{"formula": "fcc Rh(111)/S (7.1 atoms/nm²)/fcc Rh(111) interface", "case": "stack order from bottom to top, close-packed directions parallel, twin-related electrodes", "xc": "PBEsol + Landauer transport", "remark": "the same calculation in r2SCAN missed its lab check on sharp joins of pure metals; an idealized interface", "resistance-area product [fΩ m²]": 0.639, "mean electron reflectance [%]": 58.0, "areal Landauer conductance [×10¹⁵ S/m²]": 0.9090}
{"formula": "tetragonal (P42/nmc) ZrO2 with Y on 6.25% of the cation sites and Ta on 6.25% of the cation sites", "case": "clamped to the polar phase's (001) plane at 0% biaxial strain, in its own lowest orientation, one quasi-random Zr28Y2Ta2O64 cell", "xc": "GGA-PBEsol", "remark": "the same calculation in r2SCAN+rVV10 missed its lab check", "energy relative to the polar orthorhombic Pca2_1 film [meV per formula unit]": 24.0}
{"formula": "CH2N* dissociation to HCN* + H* at the (111) surface of copper", "xc": "harmonic transition-state theory on RPBE//rev-vdW-DF2", "log10(kf/s⁻¹) at 200 °C": 2.8, "log10(kf/s⁻¹) at 300 °C": 4.7, "log10(kf/s⁻¹) at 400 °C": 6.1, "log10 of the reverse rate coefficient in s⁻¹ per surface site at 300 °C, for unit coverages of the reacting species": 6.3}
{"formula": "cubic TiC", "sg": "No. 225", "case": "random distribution of H on the C sublattice, concentration 6% on the carbon sublattice, 2.9 per 100 sites overall", "xc": "GGA-PBEsol", "rms displacement u_rms of atoms from their lattice sites [Å]": 0.05, "largest principal strain against the perfect crystal at equal volume (in any cell, uncertain by up to 2 points) [%]": 0.1}
{"formula": "C", "sg": "Fd-3m", "case": "interstitial Zn, charge -1, 1 unpaired electron, no free-carrier scattering", "xc": "HSE06 (partly with r2SCAN force constants) + T-matrix and Boltzmann transport", "remark": "the same calculation in r2SCAN missed its lab check on dopants that give free carriers; leaves out scattering by the defect's spin or reorientation; from a small supercell, whose images affect the defect strongly", "κ_lat(300 K) at a defect concentration of 1×10¹⁷ cm⁻³ [W/m-K]": 2580, "lattice component of the thermal conductivity at 300 K with 1 × 10¹⁸ defects per cm³ [W/m-K]": 2340, "κ_lat(300 K) at a defect concentration of 1×10¹⁹ cm⁻³ [W/m-K]": 1460, "phonon thermal conductivity at 300 K and a defect density of 1 × 10²⁰ cm⁻³ [W/m-K]": 493}
{"formula": "SiH2(OH)–Ge(SiH3)3 molecule in water", "case": "pre-attack state, target bond denoted by the dash", "xc": "ωB97M-V/SMD//B3LYP-D4", "WBI(Si–Ge_leaving)": 0.93, "IAO atomic charge at the Si centre [e]": 0.94, "IAO partial charge of the leaving germanium atom [e]": -0.36, "HOMO energy [eV]": -9.314, "LUMO energy level (E_LUMO, potentially a diffuse state) [eV]": 0.685}
{"formula": "bare NiAl(110)", "case": "surface Ni atom (bonded to 6 Al and 4 Ni, and to Si of the adsorbate; 0.1 Å below the adsorbate-free surface's top heavy atom) beside reacted SiBr4 (split into Br3Si (on Al and Ni) and Br (on Al and Ni)), coverage 1.08 per nm²", "xc": "r2SCAN+rVV10", "remark": "other products may be lower", "d_min(Ni–Al) [Å]": 2.44, "largest bond length d(Ni–Al) [Å]": 2.52, "shortest Ni-Ni bond distance [Å]": 2.80, "largest bonded Ni–Ni distance [Å]": 2.94, "substrate–adsorbate bond distance d(Ni–Si) [Å]": 2.17}
{"formula": "antipolar orthorhombic (Pbca) Hf0.5Zr0.5O2 with Gd on 6.25% of the cation sites and compensating vacancies on 1.56% of the O sites", "case": "clamped to the polar phase's (111) plane at 0% biaxial strain, in its own lowest orientation, one quasi-random Hf15Zr15Gd2O63 cell", "xc": "HSE06 on r2SCAN+rVV10 geometries", "remark": "not checked against measurements; 4f levels left out", "calculated band gap Eg (counting any defect levels) [eV]": 5.04}
{"formula": "amorphous ternary oxide containing indium and gallium in a mole ratio of 1 to 2", "case": "O atom (bonded to 1 In and 2 Ga; 3.32 Å from the defect) at interstitial H (charge -1; as a hydroxyl; nearest metals In at 2.6 Å, In at 2.8 Å, Ga at 2.9 Å, Ga at 3.0 Å and Ga at 3.4 Å)", "xc": "LAK on r2SCAN geometries", "remark": "such values missed their lab check; a learned potential made the glass; metals trap two of the electrons, and in HSE06 such forms are almost never as stable as charge +1", "¹⁷O quadrupole coupling C_Q (eQV_zz/h) [MHz]": 5.11}
{"formula": "Ga dangling bond (backed by three N) with Si in place of the Ga near the interface of Al2SiO5 on GaN(0001)", "case": "at a depth of 0.8 Å in GaN, measured from interface 1 between its Ga face (0001) and Al2SiO5", "xc": "r²SCAN", "remark": "one site in one model; shallow levels aren't counted", "lowest-energy charge state with the Fermi level at the GaN valence band edge [e]": 2, "lowest-energy charge state with the Fermi level at the GaN CBM [e]": 0.00}
{"formula": "epitaxial Ru film lattice-matched in plane to the bare ZrN(100) substrate", "xc": "RPBE", "remark": "the same calculation in r2SCAN+rVV10 missed its lab check on wetting", "energy cost per film atom of growing monolayer 1 from strain-free bulk metal (negative when wetting is favoured) [eV]": 1.53, "areal energy cost of depositing the first monolayer from the bulk metal (negative if favorable) [J/m2]": 2.35, "average energy per atom to desorb the whole first monolayer as free atoms [eV]": 4.44}
{"formula": "supported Pt_2 cluster on a single layer of WS2", "case": "unreacted adsorbed state", "xc": "GGA-PBEsol", "remark": "the same calculation in r2SCAN+rVV10 missed its lab check", "energy of the heaped or upright form less the flat-lying form [eV]": 0.69}